- Pt4NiGa (space group Cmmm), spins alternating (010) planes: PBEsol density of states N(E) averaged over approximately EF ± 0.4 eV 0.847 states/eV per atom, largest on-site spin moment 0.349 Bohr magnetons, energy with respect to the ferromagnetically initialized state -7.88 meV per Ni atom
- Nb2HfP (space group Cmcm), at 20 GPa: PBEsol density of states N(E) averaged over approximately EF ± 0.2 eV 0.481 states/eV per atom
- AuSi4Sb2 (space group C2/m): r2SCAN shortest Sb nearest-neighbour distance 2.613 Å, maximum first-shell Sb–neighbour separation r_max 3.001 Å
- Y5Cu4Ga (space group P4/mmm), -1.2% uniaxial strain along [001]: PET-MAD-S 1.6 (machine-learned potential) average volume per atom 21.1 Å³/atom